Simulation summary

According to r2SCAN+rVV10, Zn$_2$BiCsBr$_8$ (R$\bar{3}$, No. 148) has an electron density-of-states effective mass of 1.1 m_e, an effective conduction band density of states (300 K) of 2.9e+19 cm⁻³, a ΔE to next CB of 0.24 eV, an effective mass of a hole (m*$_h$) of 6.3 m_e, a hole DOS mass m$_{dh}$ of 9.1 m_e and a hole effective density of states (Nv) at 300 K of 6.9e+20 cm⁻³.